First-principles data

When the etch step (*Si)2(*SiH)Si(OH) + HBr(g) → (*Si)2SiBr(OH) + *SiH2 (HBr breaking the Si-Si dimer bond) on Si(100)-(2×1) with one OH and one H on each dimer, all OH on the same side of the dimer row (1.18 nm² supercell) is calculated with HSE06-D3(BJ)//r2SCAN+rVV10 (remark: not checked against measurements; the surface is metastable, as it has a lower form), the reaction energy from the separated reactants to the product is -1.04 eV.
We ran rev-vdW-DF2 on cyclo[C(CH)CHCHCHCH]* + O* → cyclo[C(C)CHCHCHCH]* + OH* on Rh(100) (remark: not checked against measurements) and found that its reaction energy for separately adsorbed reactants and products is -0.09 eV.
We ran RPBE//rev-vdW-DF2 on the reaction HCOOH* → CHOH* + O* on Ir(100) (remark: not checked against measurements) and found that its reaction energy for separately adsorbed reactants and products is 0.09 eV.
When the reaction Ge2H5* + H* → GeH2* + GeH4(g) (elimination from an adsorbed fragment; the group's GeH3 leaves with the other site's H, and its Ge atom bonds to that site) at two bonded surface atoms (Ge-Ge2H5 and Ge-H) on otherwise hydrogen-terminated Si(110) surface (cell area 1.25 nm²) is calculated with HSE06-D3(BJ)//r2SCAN+rVV10 (remark: not checked against measurements), the energy of the separated products relative to the initial state is 1.89 eV, the reaction energy with the products still adsorbed is 1.64 eV and the ΔE$_{des}$ (gaseous product) is 0.24 eV.
When the reaction CO2* → CO* + O* on Ni-terminated δ-Ni2Si(100) (axes b < a < c) precovered with 5.7 CO per nm² (supercell area of 1.05 nm²) is calculated with r2SCAN+rVV10//rev-vdW-DF2 (remark: not checked against measurements), the reaction energy for separately adsorbed reactants and products is -0.88 eV.
We ran optB88-vdW//rev-vdW-DF2 on the decomposition of AlH(CH$_{3}$)$_{2}$* to AlH(CH$_{3}$)* + CH$_{3}$* on CH$_{3}$-covered Al/Ni-terminated NiAl(110) at 5.3 CH$_{3}$/nm² (supercell area of 0.94 nm²) (remark: this method puts whole depositions too far uphill) and found that its reaction energy for separately adsorbed reactants and products is 0.42 eV.
When the reaction F* + H* → HF(g) (recombinative desorption) at two neighbouring top atoms (Ge-F and Ge-H) on otherwise H-passivated Ge(111) surface (1.25 nm² supercell) is calculated with HSE06-D3(BJ)//r2SCAN+rVV10 (remark: not checked against measurements), the E$_{rxn}$ to fully separated products is 1.93 eV, the ΔE$_{rxn}$ (adsorbed products, before desorption) is 1.56 eV and the energy required to desorb the gaseous product is 0.37 eV.
We ran r2SCAN+rVV10//rev-vdW-DF2 on MoOCl$_{4}$* dissociation to MoOCl$_{3}$* + Cl* on Cl/Mo(110) with an initial coverage of 8.0 Cl atoms/nm² (supercell area of 1.12 nm²) (remark: this method puts whole depositions too far uphill; the layer rearranges into a higher form than its reference, and a lower one may exist; an adsorbed state may be short-lived) and found that its reaction energy for separately adsorbed reactants and products is 0.00 eV.
We ran rev-vdW-DF2 on the reaction Ti(CH3CH(CH3)O)* → Ti* + CH3CH(CH3)O* on Si/Ti-terminated Ti5Si3(0001) (remark: this method puts whole depositions too far uphill; the program warned about an electronic state) and found that its reaction energy for separately adsorbed reactants and products is -0.49 eV.
We ran rev-vdW-DF2 on the reaction Al(CH3CH(CH2)CH3)2Cl* → Al(CH3CH(CH2)CH3)2* + Cl* on Al/Cu-terminated θ-CuAl2(101) (remark: this method puts whole depositions too far uphill) and found that its reaction energy for separately adsorbed reactants and products is 0.03 eV.
When the reaction Zr(CH3CH(CH2)CH3)Cp2Cl* → Zr(CH3C(CH2)CH3)Cp2Cl* + H* on Al-terminated D023-ZrAl3(110) is calculated with rev-vdW-DF2 (remark: this method puts whole depositions too far uphill), the reaction energy for separately adsorbed reactants and products is 0.02 eV.
When the reaction RuO(EtCp)* → RuO* + (EtCp)* on Ru(10-11) is calculated with RPBE//rev-vdW-DF2 (remark: this method puts whole depositions too far uphill), the reaction energy for separately adsorbed reactants and products is 0.37 eV.